Computed values

At the r2SCAN+rVV10 level, Cs₅KAs₂ (space group No. 123) (remark: without LO-TO splitting) shows a highest Γ-point phonon frequency of 113 cm-1.